TiTa2Fe3 (P4/mmm, #123), neutral V_Ti, 24-site supercell by r2SCAN+rVV10 (remark: doubtful) => density of electronic states g(E) within roughly 0.4 eV on either side of the Fermi level 0.814 states/eV per atom, spin polarization ratio near the Fermi energy 14.93 %, total magnetization of the cell 13.32 Bohr magnetons, maximum site-projected spin moment 2.046 Bohr magnetons
IrSn (P-3m1, #164), Si_Sn, 1/18 substitution by r2SCAN+rVV10 => ΔE_sub -0.74 eV
Sc2FeC2 (C2/m, #12), (001) slab, 10.8-Å-thick slab by r²SCAN => mean nearest-neighbour distance 1.966 Å, vertical distance between the film's topmost and bottommost nuclei 9.525 Å, shortest nearest-neighbor distance 1.759 Å
ZrSn2S4Se2 (C2/m), sheet, 1 layer by BEEF-vdW (remark: doubtful: it includes the strain energy of another functional's geometry) => formation energy -0.69 eV atom⁻¹
scheelite strontium tungstate (I41/a, #88), Hf_W, 25% Hf doping by DFT-LDA => total magnetization of the cell 2 Bohr magnetons
Hf2ZrN4 (Cmcm), neutral N vacancy (next to 3 Hf and 2 Zr), 42-atom cell, from the pure elements by HSE (remark: doubtful: it includes the strain energy of another functional's geometry) => energy of formation 3.01 eV
SrMgAg, (100) slab, approximately 9 Å thick, indexed in the ordered unit cell, with Hg on the outermost Ag sites by r²SCAN => work function Φ 3.04 eV
La2Ti2SiO9 (C2/m, #12), substitutional vanadium on the titanium site (site 1 of 2), 1/4 substitution by AM05 (remark: doubtful) => calculated largest energy gap near the Fermi level 1.821 eV
KNa2AsI6 (R3) by GGA-PBEsol => calculated largest energy gap near the Fermi level 2.624 eV, calculated energy of the lowest unoccupied state relative to the highest occupied state 2.624 eV
Zr3Se2 (I4/mmm, #139), (100) slab, 5.5-Å-thick slab by r2SCAN+SOC => work function Φ 3.61 eV
Li2PtH6 (Fm-3m), (111) surface, 3.8 Å film by WC (remark: doubtful: it includes the strain energy of another functional's geometry) => E_surf 0.22 J/m2
Ga2AlSb3 (P31m), Sn substituting for Sb (next to 4 Ga), 1 in 18 by GGA-PBEsol (remark: doubtful) => ΔE_sub 0.50 eV
BaSrSnTe3 (C2, #5) by r²SCAN => direction-averaged hole mass mh (harmonic mean) 0.694 m_0, enthalpy of mixing ΔH_mix from the C2/c end members Ba2SnTe3 and Sr2SnTe3 10.99 meV/atom
LiInSe2 (R-3m) by r2SCAN+rVV10 => volume per atom 21.3 Å3/atom
ZrMnPt2, (100) slab, thickness ~8 Å, Ti replacing the outermost Mn atoms by HSE => density of electronic states g(E) within roughly 0.2 eV on either side of the Fermi level 0.487 states/eV per atom, spin polarization ratio near the Fermi energy -1.02 %, maximum site-projected spin moment 4.176 Bohr magnetons
MnFe6PtNi2 (P4mm, #99) by SevenNet-0 (machine-learned potential) => B0 163 GPa
CaLaZnIn (F-43m, #216), Pb_In, 1/8 substitution by SevenNet-0 (machine-learned potential) => ΔE_sub -0.37 eV
Pt7ZnCu (P312) by HSE => calculated E_gap 0.00 eV
ZrMoSi (Pnma, #62), W_Mo, 12.5% W doping by r²SCAN => density of electronic states g(E) within roughly 0.4 eV on either side of the Fermi level 0.424 states/eV per atom
SrMg2AuGa (I4mm, #107), neutral Au_Ga, vs. pure elements, 25 atoms/cell by optB88-vdW (remark: doubtful: it includes the strain energy of another functional's geometry) => energy of formation -0.89 eV
cinnabar (HgS) (P3221) by r2SCAN+D3(BJ) => length of lattice vector a 4.180 Å, lattice parameter c 9.555 Å [experiment: a = 4.142, c = 9.489 Å (α (cinnabar))]
TiV2Co9 (P4/mmm), neutral Co vacancy (site 1 of 4), 48-atom cell by DFT-LDA => density of electronic states g(E) within roughly 0.4 eV on either side of the Fermi level 1.199 states/eV per atom
Cr4AuGaC2 (P-6m2, #187) by HSE => density of electronic states g(E) within roughly 0.4 eV on either side of the Fermi level 0.550 states/eV per atom
LiFeHf2O6 (R3) by r²SCAN => volume per atom 11.4 Å3/atom
Nb2WMo (P4/mmm, #123), neutral Nb_W, 32-site supercell by rev-vdW-DF2 => density of electronic states g(E) within roughly 0.4 eV on either side of the Fermi level 0.677 states/eV per atom
η-Ti3N2 (R-3m), O substituting for N, 1 in 14 by mBEEF => density of electronic states g(E) within roughly 0.4 eV on either side of the Fermi level 0.438 states/eV per atom
Ga2SeS (R3m, #160), isolated sheet, thickness of 3 layers by PBEsol+D3(BJ)+SOC (remark: doubtful) => IP 5.17 eV
Mn5Fe2 (C2/c, #15) by PET-OMat-S (machine-learned potential) => volume per atom 10.6 Å3/atom
Ir2NiO6 (P42/mnm), (100) surface, 8.9 Å film by r²SCAN (remark: doubtful) => work function Φ 6.44 eV
Rh3Mg2In (P4/mmm, #123) by r2SCAN+SOC => density of electronic states g(E) within roughly 0.4 eV on either side of the Fermi level 0.442 states/eV per atom
Co2ZnAl3 (P4/mmm, #123), (110) slab, 4.0-Å-thick slab by r²SCAN => work function Φ 4.66 eV
CrAg8 (I4/mmm, #139), (001) slab, 8.1-Å-thick slab by r²SCAN => mean nearest-neighbour distance 2.860 Å, vertical distance between the film's topmost and bottommost nuclei 6.118 Å, shortest nearest-neighbor distance 2.850 Å